Computed values

Within r²SCAN, CoIMgP (space group #25) is found to have a crystal density of 3.884 g/cm^3, a mean nearest-neighbour (NN) spacing of 2.431 Å, a cell length a of 3.844 Å, a unit cell dimension b of 4.292 Å, a lattice parameter c of 6.249 Å and an average of the 2 shortest interatomic distances from the Co site of 2.253 Å.
C₂H₉N₄S₄P (space group #9) was studied in rVV10, where its crystal density equals 1.599 g/cm^3, its mean nearest-neighbour (NN) spacing equals 1.266 Å, its cell length a equals 7.683 Å, its unit cell dimension b equals 7.410 Å, its lattice parameter c equals 18.16 Å and its conventional unit cell angle β equals 94.10 °.
Within GGA-PBEsol, AmBr2 (space group P21/c) is found to have a crystal density of 7.309 g/cm^3, a mean nearest-neighbour (NN) spacing of 2.991 Å, a unit cell dimension b of 7.514 Å, a lattice parameter c of 7.168 Å, a conventional unit cell angle β of 98.49 ° and an average Br-site bond length (first coordination sphere) of 3.024 Å. In the lab, AmBr2 (SrBr2 type, P4/n) shows a density of 7 g/cm³.
Within GGA-PBEsol, CoCu₂Nb (space group #123) is found to have a crystal density of 9.155 g/cm^3, a mean nearest-neighbour (NN) spacing of 2.444 Å, a cell length a of 3.456 Å, a lattice parameter c of 4.235 Å and an average of the 12 shortest interatomic distances from the Cu site of 2.637 Å.
O₂SnV (space group #166) was studied in r²SCAN, where its crystal density equals 6.167 g/cm^3, its mean nearest-neighbour (NN) spacing equals 2.110 Å, its cell length a equals 3.071 Å, its lattice parameter c equals 19.94 Å and its average of the 2 shortest interatomic distances from the Sn site equals 2.307 Å.
Fe₈MnNi₃ (space group #47) was studied in GGA-PBEsol, where its crystal density equals 8.431 g/cm^3, its mean nearest-neighbour (NN) spacing equals 2.429 Å, its cell length a equals 3.918 Å, its unit cell dimension b equals 3.929 Å, its lattice parameter c equals 8.671 Å and its average of the 14 shortest interatomic distances from the Ni site equals 2.598 Å.
C6H6Ga2F2O4 (space group P-1) was studied in HSE06+D3, where its crystal density equals 2.456 g/cm^3, its mean nearest-neighbour (NN) spacing equals 1.209 Å, its cell length a equals 5.032 Å, its unit cell dimension b equals 5.132 Å, its lattice parameter c equals 8.705 Å and its average of the 2 shortest interatomic distances from the Ga site equals 1.862 Å.
Within GGA-PBEsol, Zn3TlFeO6 (space group R3m) is found to have a crystal density of 6.976 g/cm^3, a mean nearest-neighbour (NN) spacing of 1.955 Å, a cell length a of 3.314 Å, a lattice parameter c of 41.48 Å and an average of the 6 shortest interatomic distances from the Tl site of 2.262 Å.
CdCs₄MgSn₂ (space group #12) was studied in r²SCAN, where its crystal density equals 3.978 g/cm^3, its mean nearest-neighbour (NN) spacing equals 3.427 Å, its cell length a equals 9.026 Å, its unit cell dimension b equals 12.14 Å, its lattice parameter c equals 6.904 Å and its conventional unit cell angle β equals 90.05 °.
Within r2SCAN+D3(BJ), C₅H₄F₂OS₂ (space group #15) is found to have a crystal density of 1.692 g/cm^3, a mean nearest-neighbour (NN) spacing of 1.282 Å, a cell length a of 13.60 Å, a unit cell dimension b of 7.830 Å, a lattice parameter c of 7.199 Å and a conventional unit cell angle β of 111.1 °.
AgInMgRu (space group #111) was studied in r²SCAN, where its crystal density equals 8.530 g/cm^3, its mean nearest-neighbour (NN) spacing equals 2.778 Å, its cell length a equals 6.548 Å, its lattice parameter c equals 6.321 Å and its average of the 12 shortest interatomic distances from the Ru site equals 2.927 Å.
N₄NbWZr₂ (space group #12) was studied in r²SCAN, where its crystal density equals 9.560 g/cm^3, its mean nearest-neighbour (NN) spacing equals 2.209 Å, its cell length a equals 10.40 Å, its unit cell dimension b equals 3.164 Å, its lattice parameter c equals 5.536 Å and its conventional unit cell angle β equals 100.6 °.
Within r²SCAN, Cu₂Mg₄Pd (space group #166) is found to have a crystal density of 4.557 g/cm^3, a mean nearest-neighbour (NN) spacing of 2.677 Å, a cell length a of 4.423 Å, a lattice parameter c of 21.34 Å and an average of the 11 shortest interatomic distances from the Cu site of 2.793 Å.
beta-cristobalite-type GeO2 (space group I-42d) was studied in HSE, where its crystal density equals 3.497 g/cm^3, its mean nearest-neighbour (NN) spacing equals 1.740 Å, its cell length a equals 5.120 Å, its lattice parameter c equals 7.579 Å and its average of the 4 shortest interatomic distances from the Ge site equals 1.740 Å. Experiment gives GeO2 (phase not stated) a density of 4.228 g/cm³ (given as specific gravity).
Within r²SCAN, Al₈IrNiPt₄ (space group #10) is found to have a crystal density of 9.890 g/cm^3, a mean nearest-neighbour (NN) spacing of 2.531 Å, a cell length a of 7.233 Å, a unit cell dimension b of 4.214 Å, a lattice parameter c of 7.283 Å and a conventional unit cell angle β of 109.4 °.
Within r²SCAN, Cu₆MoO₈ (space group #200) (uniaxially strained by -3.6% along [110]) is found to have a crystal density of 6.238 g/cm^3, a mean nearest-neighbour (NN) spacing of 1.946 Å, a shortest bond length from Mo to its first coordination sphere of 2.118 Å, a longest Mo bond length in the first coordination shell of 2.169 Å and an average transverse strain of 1.647 %.
B20 GeMn (uniaxially strained by -1.5% along [001]) was studied in GGA-PBEsol, where its crystal density equals 8.333 g/cm^3, its mean nearest-neighbour (NN) spacing equals 2.379 Å, its shortest bond length from Ge to its first coordination sphere equals 2.379 Å, its longest Ge bond length in the first coordination shell equals 2.903 Å and its average transverse strain equals 0.337 %.
Within GGA-PBEsol, Fe₂NiRh₆Ti₃ (space group #12) is found to have a crystal density of 9.810 g/cm^3, a mean nearest-neighbour (NN) spacing of 2.593 Å, a cell length a of 8.969 Å, a unit cell dimension b of 5.426 Å, a lattice parameter c of 6.495 Å and a conventional unit cell angle β of 94.05 °.
cubic CuZrF6 (space group Fm-3m) was studied in r2SCAN+D3(BJ), where its crystal density equals 3.473 g/cm^3, its mean nearest-neighbour (NN) spacing equals 1.996 Å, its cell length a equals 8.011 Å and its shortest distance between copper and a neighbouring atom equals 1.994 Å.
Zn4Mg3Se3Te4 (space group R3m) was studied in r²SCAN, where its crystal density equals 4.599 g/cm^3, its mean nearest-neighbour (NN) spacing equals 2.589 Å, its cell length a equals 4.273 Å, its lattice parameter c equals 74.11 Å and its average of the 4 shortest interatomic distances from the Mg site equals 2.696 Å.
CaPb2Se3 (space group I4/mmm) was studied in HSE, where its crystal density equals 6.719 g/cm^3, its mean nearest-neighbour (NN) spacing equals 3.002 Å, its cell length a equals 4.318 Å, its lattice parameter c equals 18.33 Å and its average of the 6 shortest interatomic distances from the Se site equals 3.054 Å.
PtTi (space group Pnma) was studied in GGA-PBEsol, where its crystal density equals 13.21 g/cm^3, its mean nearest-neighbour (NN) spacing equals 2.644 Å, its cell length a equals 5.061 Å, its unit cell dimension b equals 4.437 Å, its lattice parameter c equals 5.440 Å and its shortest distance between platinum and a neighbouring atom equals 2.644 Å.
L12 AuCu₃ (space group #221) was studied in GGA-PBEsol, where its crystal density equals 12.39 g/cm^3, its mean nearest-neighbour (NN) spacing equals 2.638 Å, its cell length a equals 3.731 Å and its average of the 12 shortest interatomic distances from the Au site equals 2.638 Å. Experiment gives it a = 3.748 Å (AuCu3 I, 291 K, X-ray diffraction).
CaIn₂Sb (space group #123) (under 3 GPa pressure) was studied in r²SCAN, where its crystal density equals 6.427 g/cm^3 and its volumetric strain equals -6.819 %.
B₅Ga₃N₆Sb₂ (space group #6) was studied in r2SCAN+rVV10, where its crystal density equals 4.590 g/cm^3, its mean nearest-neighbour (NN) spacing equals 1.597 Å, its cell length a equals 5.051 Å, its lattice parameter c equals 6.844 Å, its conventional unit cell angle β equals 90.16 ° and its average Ga-site bond length (first coordination sphere) equals 1.891 Å.
In₃Pd₄Sn₃ (space group #6) was studied in r²SCAN, where its crystal density equals 9.117 g/cm^3, its mean nearest-neighbour (NN) spacing equals 2.747 Å, its cell length a equals 5.578 Å, its unit cell dimension b equals 9.185 Å, its lattice parameter c equals 8.008 Å and its conventional unit cell angle β equals 90.25 °.
Within r²SCAN, F₆GeIr (space group #147) is found to have a crystal density of 6.045 g/cm^3, a mean nearest-neighbour (NN) spacing of 1.950 Å, a cell length a of 5.051 Å and a lattice parameter c of 14.13 Å.
Within HSE, Rb2I3BrF2 (space group Amm2) (Amm2 order with 0% unlike pairs) is found to have a crystal density of 3.931 g/cm^3, a mean nearest-neighbour (NN) spacing of 2.629 Å, a cell length a of 8.463 Å, a unit cell dimension b of 8.466 Å and a lattice parameter c of 15.79 Å.
O₇Sb₂Sn₂ (space group #12) was studied in r²SCAN, where its crystal density equals 6.596 g/cm^3, its mean nearest-neighbour (NN) spacing equals 2.026 Å, its cell length a equals 8.478 Å, its unit cell dimension b equals 6.570 Å, its lattice parameter c equals 5.362 Å and its conventional unit cell angle β equals 91.46 °.
Within GGA-PBEsol, Au₂Sb₃ (space group #194) is found to have a crystal density of 10.27 g/cm^3, a mean nearest-neighbour (NN) spacing of 2.851 Å, a cell length a of 4.642 Å, a lattice parameter c of 13.15 Å and an average Sb-site bond length (first coordination sphere) of 2.917 Å.
Within GGA-PBEsol, CdMnZn₂ (space group #139) is found to have a crystal density of 8.120 g/cm^3, a mean nearest-neighbour (NN) spacing of 2.733 Å, a cell length a of 4.120 Å, a lattice parameter c of 7.183 Å and an average of the 12 shortest interatomic distances from the Zn site of 2.793 Å.
Within GGA-PBEsol, CoNi₅Si₃ (space group #119) is found to have a crystal density of 6.727 g/cm^3, a mean nearest-neighbour (NN) spacing of 2.260 Å, a cell length a of 3.710 Å, a lattice parameter c of 15.66 Å and an average Ni-site bond length (first coordination sphere) of 2.462 Å.